Calculated properties

We ran r2SCAN on RbLiPbO3 [P2_1/m, monoclinic] and found that its distance between the nearest lithium and oxygen atoms is 1.91 Å, its distance between the nearest lead and oxygen atoms is 2.11 Å and its distance between the nearest rubidium and oxygen atoms is 2.94 Å. When YPt2CuAl [I-4m2, tetragonal] is calculated with r2SCAN, the number of 4d electrons per yttrium atom in filled states is 1.9, the Y 4d-band center vs. E_F (occupied states) is -3.14 eV, the number of 5d electrons per platinum atom in filled states is 9.1, the Pt 5d-band center vs. E_F (occupied states) is -3.70 eV, the number of 3d electrons per copper atom in filled states is 9.7 and the Cu 3d-band center vs. E_F (occupied states) is -2.85 eV. When Fe2NiCu [Pmmm] is calculated with r2SCAN, the plasma energy ħω_p is 6.67 eV, the √⟨v_F²⟩ is 6.36 ×10⁵ m/s, the resistivity–mean free path product (ρλ) is 8.46 ×10⁻¹⁶ Ω m², the minimum plasma frequency is 6.31 eV, the max. plasma freq. is 6.86 eV and the resistivity scaling figure of merit ρλ for the best axis is 7.15 ×10⁻¹⁶ Ω m². When Ti3MoGa [C2/m, monoclinic] is calculated with r2SCAN, the number of 3d electrons per titanium atom in filled states is 2.9, the Ti 3d-band center vs. E_F (occupied states) is -1.39 eV, the number of 4d electrons per molybdenum atom in filled states is 5.6, the Mo 4d-band center vs. E_F (occupied states) is -1.77 eV, the number of 4s electrons per gallium atom in filled states is 1.2 and the Ga 4s-band center vs. E_F (occupied states) is -6.87 eV. When LaNi2Cu2 [I4/mmm, tetragonal] is calculated with r2SCAN, the CIELAB lightness L* is 79, the colour parameter a* is 2, the CIELAB b* is -5 and the metric chroma C*_ab is 5. We ran r2SCAN on Sr2CaRh4Sn3 [P-4m2] and found that its volume-specific absorption cross-section σ_abs/V of a small sphere in H₂O (400–700 nm) is 21 μm²/μm³ and its volume-specific absorption cross-section σ_abs/V of a small sphere in H₂O (700–1350 nm) is 6.6 μm²/μm³. When Rh3Zn2 [P4/mmm, tetragonal] is calculated with r2SCAN, the distance between the nearest rhodium and zinc atoms is 2.57 Å and the Rh–Rh nearest-neighbor distance is 2.68 Å. We ran r2SCAN on CaPd3Si2 [Imma, orthorhombic] and found that its optical dielectric constant (real part, 633 nm) is 2.2 and its Im(ε) at 633 nm is 10. We ran r²SCAN+U on NiGeTaO6 [P42nm] and found that its abs(C_Q) for Ge is 16.8 MHz, its highest pure quadrupole resonance frequency of germanium is 2.58 MHz, its zz component of the Ta electric-field-gradient tensor in its principal axis system is -21.3 ×10²¹ V/m², its asymmetry parameter η of the Ta EFG tensor is 0.06, its abs(C_Q) for Ta is 1634 MHz and its highest pure quadrupole resonance frequency of tantalum is 350 MHz. When La2ThS5 [Pnma, orthorhombic] is calculated with r2SCAN, the C11 is 101 GPa, the C12 is 52.3 GPa, the C13 is 40.4 GPa, the C22 is 146 GPa, the C23 is 52.5 GPa and the C33 is 119 GPa. We ran r2SCAN on the 121Sb Mössbauer spectrum of In5Sb [Cmmm, orthorhombic] and found that its δ(Sb) relative to InSb is -2.18 mm/s, its nuclear quadrupole coupling constant of antimony is -7.27 mm/s, its zz component of the Sb electric-field-gradient tensor in its principal axis system is 16.6 ×10²¹ V/m² and its asymmetry parameter η of the Sb EFG tensor is 0.54. When La5Mg4In [P4/mmm, tetragonal] is calculated with r2SCAN, the bulk modulus K is 35 GPa. When ErBi2O4I [P4/mmm, tetragonal] is calculated with r2SCAN, the number of 2p electrons per oxygen atom in filled states is 5.0, the occupied O 2p band center relative to the valence band maximum is -2.83 eV, the number of 5p electrons per iodine atom in filled states is 5.5 and the occupied I 5p band center relative to the valence band maximum is -1.55 eV. When C15H19BBr2Fe [P-1, triclinic] is calculated with r²SCAN+rVV10, the number of 4p electrons per bromine atom in filled states is 5.2 and the occupied Br 4p band center relative to the valence band maximum is -3.50 eV. We ran r2SCAN on ZnGa4Al15 [P4/mmm, tetragonal] and found that its C11 is 119 GPa, its C12 is 60.9 GPa, its C13 is 68.5 GPa, its C33 is 119 GPa, its C44 is 29.1 GPa and its C66 is 29.9 GPa. We ran r²SCAN+rVV10 on Sn3SeS3 [P2_1/m, monoclinic] and found that its G is 15.6 GPa, its elastic modulus (E) is 38.9 GPa, its Poisson's coefficient ν is 0.24, its D_calc is 4.83 g/cm3, its modulus of hydrostatic compression is 22.0 GPa and its universal anisotropic index is 1.5. When Ag7ScF12 [R-3] is calculated with r2SCAN, the zz component of the Sc electric-field-gradient tensor in its principal axis system is 1.78 ×10²¹ V/m², the asymmetry parameter η of the Sc EFG tensor is 0.00, the abs(C_Q) for Sc is 9.46 MHz and the highest pure quadrupole resonance frequency of scandium is 2.03 MHz. When BaMg4Zn2 [Cmmm, orthorhombic] is calculated with r2SCAN, the Ba-5d N(E_F) per eV per Ba atom is 1.19 and the Zn-3d N(E_F) per eV per Zn atom is 0.006. When Sr2ZnO3 [Immm, orthorhombic] is calculated with r2SCAN, the Pugh's ductility index (B/G) is 1.98, the compressional wave velocity is 5.67 km/s, the transverse sound velocity is 3.11 km/s, the average sound speed v_avg is 3.47 km/s, the Θ_D is 420 K and the lower limit of lattice thermal conductivity is 1.1 W/m·K. When Ba6ON2F3 [C2/m] is calculated with r2SCAN, the average Bader volume of Ba is 27.0 Å³, the average Bader volume of O is 17.0 Å³, the average Bader volume of N is 19.9 Å³ and the average Bader volume of F is 16.0 Å³. We ran HSE06 on AcCrSbO6 [Cc, monoclinic] and found that its calculated energy gap is 2.81 eV. When CaZr(PO4)2 [C2/m, monoclinic] is calculated with r2SCAN, the average Bader volume of Ca is 12.7 Å³, the average Bader volume of Zr is 10.1 Å³, the average Bader volume of P is 2.8 Å³ and the average Bader volume of O is 16.1 Å³. When La3Sc2Mg3 [Immm, orthorhombic] is calculated with r2SCAN, the density of electronic states at ε_F is 1.10 per eV per atom. We ran r2SCAN on Sc4Pd2ZnAl [R-3m, rhombohedral] and found that its plasma energy ħω_p is 4.41 eV, its √⟨v_F²⟩ is 4.80 ×10⁵ m/s, its resistivity–mean free path product (ρλ) is 12.5 ×10⁻¹⁶ Ω m², its minimum plasma frequency is 4.25 eV, its max. plasma freq. is 4.49 eV and its resistivity scaling figure of merit ρλ for the best axis is 12.2 ×10⁻¹⁶ Ω m². When Rb3Bi2ScSe6 [C2/m, monoclinic] is calculated with r²SCAN+rVV10, the energy above the hull (EAH) is 3 meV/atom, the cohesion energy is 3.56 eV/atom, the D_calc is 5.48 g/cm3 and the ΔE_f with SOC is -1.178 eV/atom. When MgIr2Zn6 [R-3m, rhombohedral] is calculated with r2SCAN, the CIELAB lightness L* is 72, the colour parameter a* is 7, the CIELAB b* is 2 and the metric chroma C*_ab is 7. We ran r2SCAN on CaMgZnIn [F-43m, cubic] and found that its volume-specific absorption cross-section σ_abs/V of a small sphere in H₂O (400–700 nm) is 20 μm²/μm³ and its volume-specific absorption cross-section σ_abs/V of a small sphere in H₂O (700–1350 nm) is 2.9 μm²/μm³. When Mg4Sb2O9 [P-1, triclinic] is calculated with r2SCAN, the electron effective mass along a direction 11° from [100] is 0.42 m₀, the effective mass of electrons at an angle of 17° to the crystallographic b axis is 0.44 m₀ and the electron effective mass in a direction tilted 16 degrees from the perpendicular to the ab plane is 0.49 m₀. When Eu6In2NH [Fm-3m, cubic] is calculated with r²SCAN+rVV10, the zz component of the Eu electric-field-gradient tensor in its principal axis system is -13.8 ×10²¹ V/m², the asymmetry parameter η of the Eu EFG tensor is 0.19, the abs(C_Q) for Eu is 301 MHz, the highest pure quadrupole resonance frequency of europium is 89.7 MHz, the zz component of the In electric-field-gradient tensor in its principal axis system is -4.46 ×10²¹ V/m² and the asymmetry parameter η of the In EFG tensor is 0.00. When Mg4PdIn2 [Cmmm, orthorhombic] is calculated with r2SCAN, the width of the hyperbolic region is 0.00 eV and the average interband contribution to Im(ε) in the 800–2500 nm range is 47. When CsBa2MoF8 [P2/m, monoclinic] is calculated with r²SCAN+U, the distance between the nearest molybdenum and fluorine atoms is 2.07 Å, the distance between the nearest barium and fluorine atoms is 2.56 Å and the distance between the nearest cesium and fluorine atoms is 2.80 Å. We ran r2SCAN on BaPd6Sb4 [P-6m2, hexagonal] and found that its C11 is 148 GPa, its C12 is 97.6 GPa, its C13 is 82.1 GPa, its C33 is 158 GPa and its C44 is 34.2 GPa.